hexagonal BaYMg₆ [P6̄m2]; r2SCAN; electron occupation of the 5p subshell per barium atom: 6.0; centroid of the occupied Ba 5p PDOS (E_F = 0): -13.66 eV; electron occupation of the 4d subshell per yttrium atom: 2.8; centroid of the occupied Y 4d PDOS (E_F = 0): -0.96 eV
monoclinic Sc₅CCl₈ [C2/m]; r2SCAN; electron occupation of the 3d subshell per scandium atom: 1.7; centroid of the occupied Sc 3d PDOS (E_F = 0): -3.43 eV; electron occupation of the 2p subshell per carbon atom: 3.5; centroid of the occupied C 2p PDOS (E_F = 0): -2.96 eV; electron occupation of the 3p subshell per chlorine atom: 5.4; centroid of the occupied Cl 3p PDOS (E_F = 0): -5.87 eV
MgAgCd2 [Pmmn]; r2SCAN; electron occupation of the 4d subshell per silver atom: 9.9; centroid of the occupied Ag 4d PDOS (E_F = 0): -5.31 eV; electron occupation of the 4d subshell per cadmium atom: 10; centroid of the occupied Cd 4d PDOS (E_F = 0): -9.48 eV
monoclinic Ba₃Au₃Ga [C2/m]; r2SCAN; electron occupation of the 4p subshell per gallium atom: 2.7; centroid of the occupied Ga 4p PDOS (E_F = 0): -2.27 eV
monoclinic RuC₃O₃Br₂ [C2/m]; r2SCAN+rVV10; electron occupation of the 4d subshell per ruthenium atom: 6.9; band center ε_4d − E_VBM of occupied Ru states: -3.19 eV; electron occupation of the 2p subshell per carbon atom: 2.1; band center ε_2p − E_VBM of occupied C states: -6.31 eV; electron occupation of the 2p subshell per oxygen atom: 4.3; band center ε_2p − E_VBM of occupied O states: -6.43 eV
monoclinic RbTl₂TcBr₈ [P2/m]; r2SCAN+rVV10; electron occupation of the 4p subshell per rubidium atom: 6.0; band center ε_4p − E_VBM of occupied Rb states: -10.22 eV; electron occupation of the 6s subshell per thallium atom: 1.8; band center ε_6s − E_VBM of occupied Tl states: -4.21 eV; electron occupation of the 6p subshell per thallium atom: 1.0; electron occupation of the 4d subshell per technetium atom: 5.4
Hf2CP [P63/mmc]; r2SCAN; electron occupation of the 5d subshell per hafnium atom: 2.9; electron occupation of the 2p subshell per carbon atom: 3.4; centroid of the occupied C 2p PDOS (E_F = 0): -3.40 eV; electron occupation of the 3p subshell per phosphorus atom: 3.8; centroid of the occupied P 3p PDOS (E_F = 0): -3.38 eV
orthorhombic CsBaInF₆ [Imma]; r2SCAN; electron occupation of the 5p subshell per indium atom: 0.5; band center ε_5p − E_VBM of occupied In states: -2.99 eV; electron occupation of the 2p subshell per fluorine atom: 5.7; band center ε_2p − E_VBM of occupied F states: -1.55 eV
Pt7Al2Sn [I4/mmm]; r2SCAN; electron occupation of the 5d subshell per platinum atom: 9.1; centroid of the occupied Pt 5d PDOS (E_F = 0): -3.29 eV; electron occupation of the 3p subshell per aluminum atom: 2.2; centroid of the occupied Al 3p PDOS (E_F = 0): -4.14 eV; electron occupation of the 5s subshell per tin atom: 1.4; centroid of the occupied Sn 5s PDOS (E_F = 0): -8.21 eV
Rb3Co(NO3)Cl4 [Pnma]; r2SCAN+U; electron occupation of the 3p subshell per chlorine atom: 5.7; band center ε_3p − E_VBM of occupied Cl states: -1.71 eV; electron occupation of the 2p subshell per oxygen atom: 4.5; band center ε_2p − E_VBM of occupied O states: -2.97 eV
Cm3SiS6Cl [P21]; r2SCAN; electron occupation of the 3p subshell per chlorine atom: 5.3; band center ε_3p − E_VBM of occupied Cl states: -4.10 eV
K3B5O8(OH)2 [Fdd2]; r2SCAN; electron occupation of the 2p subshell per oxygen atom: 5.0; band center ε_2p − E_VBM of occupied O states: -2.70 eV
rhombohedral Sr₂CaCu₉ [R3̄m]; r2SCAN; electron occupation of the 3d subshell per copper atom: 9.8; centroid of the occupied Cu 3d PDOS (E_F = 0): -3.03 eV
triclinic thallium dihydrogen phosphate [P1̄]; r2SCAN; electron occupation of the 6s subshell per thallium atom: 1.9; band center ε_6s − E_VBM of occupied Tl states: -2.18 eV; electron occupation of the 6p subshell per thallium atom: 0.4; band center ε_6p − E_VBM of occupied Tl states: -2.86 eV; electron occupation of the 1s subshell per hydrogen atom: 0.4; band center ε_1s − E_VBM of occupied H states: -7.87 eV
monoclinic C₅H₄Cl₂Cu₃N₃ [P2₁/m]; r2SCAN+rVV10; electron occupation of the 1s subshell per hydrogen atom: 0.6; band center ε_1s − E_VBM of occupied H states: -7.35 eV; electron occupation of the 3p subshell per chlorine atom: 5.6; band center ε_3p − E_VBM of occupied Cl states: -4.13 eV
cubic YAg₄Au [F4̄3m]; r2SCAN; electron occupation of the 4d subshell per yttrium atom: 2.2; centroid of the occupied Y 4d PDOS (E_F = 0): -2.44 eV; electron occupation of the 4d subshell per silver atom: 9.8; centroid of the occupied Ag 4d PDOS (E_F = 0): -5.05 eV; electron occupation of the 5d subshell per gold atom: 9.7; centroid of the occupied Au 5d PDOS (E_F = 0): -4.11 eV
orthorhombic Y₆Ag₅Sb [Immm]; r2SCAN; electron occupation of the 5p subshell per antimony atom: 3.9; centroid of the occupied Sb 5p PDOS (E_F = 0): -3.31 eV
Ra3Si6O12N2 [P-3]; r2SCAN; electron occupation of the 3p subshell per silicon atom: 1.0; band center ε_3p − E_VBM of occupied Si states: -4.72 eV; electron occupation of the 2p subshell per oxygen atom: 5.2; band center ε_2p − E_VBM of occupied O states: -2.69 eV; electron occupation of the 2p subshell per nitrogen atom: 4.7; band center ε_2p − E_VBM of occupied N states: -3.24 eV
hexagonal ScPt₃Ga₂ [P6₃/mmc]; r2SCAN; electron occupation of the 4p subshell per gallium atom: 2.3; centroid of the occupied Ga 4p PDOS (E_F = 0): -4.33 eV
trigonal RbYHgI₆ [P312]; r2SCAN+rVV10; electron occupation of the 4p subshell per rubidium atom: 6.0; band center ε_4p − E_VBM of occupied Rb states: -9.85 eV; electron occupation of the 4d subshell per yttrium atom: 1.7; electron occupation of the 5d subshell per mercury atom: 10; band center ε_5d − E_VBM of occupied Hg states: -5.81 eV; electron occupation of the 5p subshell per iodine atom: 5.4
tetragonal VGaAsO [P4/nmm]; r2SCAN; electron occupation of the 4s subshell per arsenic atom: 1.5; centroid of the occupied As 4s PDOS (E_F = 0): -11.83 eV; electron occupation of the 4p subshell per arsenic atom: 3.5; centroid of the occupied As 4p PDOS (E_F = 0): -4.28 eV; electron occupation of the 2p subshell per oxygen atom: 5.1; centroid of the occupied O 2p PDOS (E_F = 0): -5.62 eV
Ba3CrO6 [Cmc21]; r2SCAN; electron occupation of the 5p subshell per barium atom: 5.9; band center ε_5p − E_VBM of occupied Ba states: -10.92 eV; electron occupation of the 3d subshell per chromium atom: 3.9; band center ε_3d − E_VBM of occupied Cr states: -5.67 eV; electron occupation of the 2p subshell per oxygen atom: 5.0; band center ε_2p − E_VBM of occupied O states: -2.95 eV
YAg2In [Fm-3m]; r2SCAN; electron occupation of the 5p subshell per indium atom: 2.7; centroid of the occupied In 5p PDOS (E_F = 0): -2.45 eV
monoclinic Ca₂MgNpO₆ [P2₁/c]; r2SCAN+U; electron occupation of the 6d subshell per neptunium atom: 1.7; band center ε_6d − E_VBM of occupied Np states: -3.16 eV; electron occupation of the 5f subshell per neptunium atom: 3.6; band center ε_5f − E_VBM of occupied Np states: -1.27 eV; electron occupation of the 2p subshell per oxygen atom: 4.9; band center ε_2p − E_VBM of occupied O states: -1.92 eV